DFT results

non-polar orthorhombic (Pbcn) Hf0.5Zr0.5O2 with Te on 12.5% of the cation sites, stress-free, one quasi-random Hf14Zr14Te4O64 cell by HSE06 on r2SCAN+rVV10 geometries (remark: not checked against measurements) -> highest filled level relative to the polar Pca21 phase's (aligned at the anions) -0.29 eV, lowest empty level relative to the polar Pca21 phase's (aligned at the anions) 0.02 eV
fivefold-coordinated site on GaF3(01-12), reaction Ga* + F* + CH3OH(g) → Ga(OCH3)* + HF(g) at a top Ga atom (originally bonded to 5 F), in-plane supercell area: 2.01 nm2 by ωB97M-V//r2SCAN+rVV10 (remark: not checked against measurements) -> reaction energy of the ligand's uptake -0.28 eV
loss of one F atom from adsorbed CF2C(O)CC(CF3)O to the Cu(111) surface, leaving CF3C(O)CC(CF)O* and F* by harmonic transition-state theory on r2SCAN+rVV10//rev-vdW-DF2 (remark: the same calculation in rev-vdW-DF2 missed its lab check on barriers) -> log10 of the forward rate constant in s⁻¹ (200 °C) 6.1, log10 of the forward rate constant in s⁻¹ (300 °C) 7.4, log10 of the forward rate constant in s⁻¹ (400 °C) 8.2, log10 of the backward rate constant in s⁻¹ (300 °C, per site at unit coverages) 4.8
In-Ga-O in the amorphous phase (In:Ga at. ratio 3:1), O atom (bonded to 4 In; 2.67 Å from the defect) at interstitial H (charge +1; as a hydroxyl; nearest metals In at 2.5 Å, In at 2.6 Å, In at 2.8 Å, In at 2.9 Å and In at 2.9 Å) by HSE06 on r2SCAN geometries (remark: such values missed their lab check; a learned potential made the glass) -> quadrupole coupling C_Q of ¹⁷O 3.66 MHz
SiCl2F* → SiClF* + Cl* on the Ni/Si-terminated NiSi(010) surface (lattice parameters b < a < c) by rev-vdW-DF2 (remark: this method missed its lab check) -> activation barrier from the adsorbed reactant 0.06 eV
methylated a-SiO2 representing SiOCH, with surface densities of 2.8 nm⁻² for Si-CH3 and 1.4 nm⁻² for OH, tricarbonyl(1,3-cyclohexadiene)ruthenium adsorbed on a full inhibitor layer of bis(dimethylamino)dimethylsilane (bound by SiMe2(NMe2)2 + H* → SiC4H12N* + C2H7N; 0.7 per nm²), 1.45 nm² periodic slab model by rev-vdW-DF2//r2SCAN+rVV10 (remark: not checked against measurements; one patch of a glass that a learned potential made; the slab may have a lower form) -> molecular adsorption energy (negative if bound) -0.55 eV
one germanium atom incorporated on the silicon sublattice in the outermost plane of the silicon-terminated (111) face of CoSi2 by BEEF-vdW on rescaled rev-vdW-DF2 geometries (remark: the same calculation in rev-vdW-DF2 missed its lab check on pure metals; the thin clean slab is slightly more stable with its upper planes slid) -> substitution energy (Ge taken from solid Ge, Si returned to solid Si) -0.05 eV, segregation energy (from the like site 6.1 Å deep, negative if this site is favored) -0.79 eV
wurtzite-type AlN with calcium substituted on 8.33% and silicon on 8.33% of the cation sites, (0001)-oriented film at -2% biaxial strain, single Al40Ca4Si4N48 special quasirandom structure by HSE06 on r2SCAN+rVV10 geometries (remark: this method missed its lab check) -> theoretical band gap (counting any defect levels) 4.5 eV
wurtzite GaN (space group P63mc), Ti on Ga's site, charge +1, no free-carrier scattering, 1e20 defects/cm³ by r2SCAN + T-matrix and Boltzmann transport (remark: this method missed its lab check on dopants that give free carriers; the defect's scattering is probably a little low) -> mean phonon-defect scattering rate (1 THz) 0.028 ns⁻¹, mean phonon-defect scattering rate (1.5 THz) 0.14 ns⁻¹, mean phonon-defect scattering rate (2 THz) 0.43 ns⁻¹, mean phonon-defect scattering rate (3 THz) 1.9 ns⁻¹, mean phonon-defect scattering rate (4 THz) 5.0 ns⁻¹, mean phonon-defect scattering rate (6 THz) 26 ns⁻¹
Ga dangling bond (backed by two As and one O) with Mg in place of the Ga near the interface of Al2O3 on Ga-terminated GaAs(001), depth 0.7 Å in GaAs from interface 1, upper cation-terminated GaAs(001)/Al2O3 interface by HSE06 (remark: one site in one model; the defect moves or rebonds away from this site; this method missed its lab check) -> transition level above valence band of GaAs (+2/0) 0.07 eV
Si22C22O33H66 supercell representing low-k OSG (SiCOH) with one terminal methyl per Si, reaction Si-O + HCl → Si-Cl + H-O of one molecule with one Si-O bond, lowest value found among bonds of this type by r2SCAN on r2SCAN+rVV10 geometries (remark: the same calculation in r2SCAN+rVV10 missed its lab check on reaction energies; the glass is a bond-switching model) -> reaction energy (from the free gas and the empty glass, negative if favourable) -0.12 eV
gas-phase dissociation Cu(acac)(PF3) → Cu(PF3) + acac, acac: acetylacetonato by ωB97M-V//ωB97X-D3(BJ) (remark: not checked against measurements) -> bond dissociation energy at 0 K 4.48 eV
monoclinic HfO2, Mn at the Hf position (Mn_Hf), charge +1, spin 2, about C1 symmetry, nucleus: Mn with 6 O at 1.84 to 2.07 Å, part of the defect and with the most spin by r2SCAN on HSE06 geometries (remark: not checked against measurements; the ground state is unsure) -> quadrupole coupling eQVzz/h of ⁵⁵Mn 11.4 MHz
gas-phase reaction Cu(triaz) → Cu + triaz, triaz: 1,3-diisopropyltriazenido by PBE0-D3(BJ) -> Cu-N distance to the leaving ligand in the reactant 2.017 Å, total Wiberg-Mayer bond order to the leaving ligand 0.72, Bader charge on the leaving ligand in the reactant -0.54 e, electronic dissociation energy to unrelaxed fragments 277 kJ/mol
gaseous SeH(SH)⁻, doublet, anion of: hydrido(sulfanyl)selenium by ωB97X-D3(BJ) -> Hirshfeld charge on the Se atom -0.48 e, Hirshfeld charge on the lone H on the central Se -0.02 e, Hirshfeld charge on the sulfanyl ligand -0.51 e, Hirshfeld spin population on the Se atom 0.52, Hirshfeld spin population on the lone H on the central Se 0.01, Hirshfeld spin population on the sulfanyl ligand 0.47
In in place of one Ir atom 3.5 Å below the Si-terminated IrSi(011) surface, axes b < a < c by rev-vdW-DF2 (remark: this method missed its lab check on pure metals; a whole plane shifted sideways, so it may depend on the slab's size) -> substitution energy (In taken from gaseous InH3 minus 3/2 H2, Ir returned to solid Ir) -0.39 eV